First-principles data

bond-switching model of amorphous SiO2 at normal density, reaction Si-O + HCl → Si-Cl + H-O of one molecule with one Si-O bond, minimum encountered when sampling such bonds | PBE0-D3(BJ) on r²SCAN+rVV10 geometries (remark: barely checked against measurements; the glass is a bond-switching model; probably about 0.2 eV too low, to judge by coupled cluster on molecules; the attacked bond doesn't fully break) | transition state energy ETS (referenced to the free gas and pristine glass) 0.54 eV
organosilicate glass (SiCOH) with one methyl group to each Si (modelled as Si22C22O33H66), reaction Si-CH3 + HBr → Si-Br + CH4 of one molecule with one Si-CH3 bond, at one 1.84 Å bond picked as typical, with the attacked Si bonded to 3 O and 1 C, and the leaving C to 3 H and 1 Si at angles of 109°, 112° and 112° to the bond | rev-vdW-DF2 on r²SCAN+rVV10 geometries (remark: barely checked against measurements; the glass is a bond-switching model; probably about 0.2 eV too low, to judge by coupled cluster on molecules) | transition state energy ETS (referenced to the free gas and pristine glass) 1.50 eV | activation energy Ea from the lowest-energy pre-reaction state at the bond 2.00 eV
amorphous GeSe2, reaction Ge-Se + HCl → Ge-Cl + H-Se of one molecule with one Ge-Se bond, at one 2.36 Å bond picked as typical, with the attacked Ge bonded to 4 Se, and the leaving Se to 2 Ge at an angle of 102° to the bond | rev-vdW-DF2 on r²SCAN+rVV10 geometries (remark: barely checked against measurements; a learned potential made the glass; probably about 0.2 eV too low, to judge by coupled cluster on molecules) | transition state energy ETS (referenced to the free gas and pristine glass) 0.93 eV | activation energy Ea from the lowest-energy pre-reaction state at the bond 0.53 eV
vitreous GeSe, reaction Ge-Se + H2O → Ge-OH + H-Se of one molecule with one Ge-Se bond, minimum encountered when sampling such bonds | PBE0-D3(BJ) on r²SCAN+rVV10 geometries (remark: barely checked against measurements; a learned potential made the glass; probably about 0.2 eV too low, to judge by coupled cluster on molecules) | transition state energy ETS (referenced to the free gas and pristine glass) 0.64 eV
vitreous Al2SiO5, reaction Al-O + H2 → Al-H + H-O of one molecule with one Al-O bond, a single typical 1.74 Å bond between the attacked Al (bound to 4 O) and the leaving O (bound to 3 Al, angles to the bond 100° and 129°) | r²SCAN on r²SCAN+rVV10 geometries (remark: barely checked against measurements; a learned potential made the glass; other bonds change too; probably about 0.2 eV too low, to judge by coupled cluster on molecules; the search is unsure in glasses with a metal; the attacked bond doesn't fully break; a higher saddle may lie on the way) | transition state energy ETS (referenced to the free gas and pristine glass) 2.66 eV | activation energy Ea from the lowest-energy pre-reaction state at the bond 1.47 eV
amorphous Si28B6P4O75 (BPSG, 3 B : 2 P : 14 Si), reaction B-O + CH3OH → B-OCH3 + H-O of one molecule with one B-O bond, at one 1.38 Å bond chosen for a low-energy saddle point, where the B under attack has 3 O neighbours and the leaving O has 1 B and 1 Si, its other bond lying at 127° to this one | rev-vdW-DF2 on r²SCAN+rVV10 geometries (remark: barely checked against measurements; the glass is a bond-switching model; probably about 0.2 eV too low, to judge by coupled cluster on molecules) | transition state energy ETS (referenced to the free gas and pristine glass) 0.31 eV | activation energy Ea from the lowest-energy pre-reaction state at the bond 0.91 eV
SiN:H (Si-rich, amorphous, H content 13 at.%, model Si52N56H16), reaction Si-H + HBr → Si-Br + H2 of one molecule with one Si-H bond, H bound to 1 Si is displaced from Si with 2 H and 2 N ligands, at a single representative 1.49 Å bond | r²SCAN+rVV10 (remark: barely checked against measurements; the glass is a bond-switching model; probably about 0.2 eV too low, to judge by coupled cluster on molecules) | transition state energy ETS (referenced to the free gas and pristine glass) 1.31 eV | activation energy Ea from the lowest-energy pre-reaction state at the bond 0.26 eV
amorphous SiOC (9 at.% C, no H, modeled as Si42C10O64), reaction Si-O + H2S → Si-SH + H-O of one molecule with one Si-O bond, average of 3 typical bonds | PBE0-D3(BJ) on r²SCAN+rVV10 geometries (remark: barely checked against measurements; the glass is a bond-switching model; probably about 0.2 eV too low, to judge by coupled cluster on molecules; at some sites a higher saddle may lie on the way) | transition state energy ETS (referenced to the free gas and pristine glass) 2.26 eV | activation energy Ea from the lowest-energy pre-reaction state at the bond 2.77 eV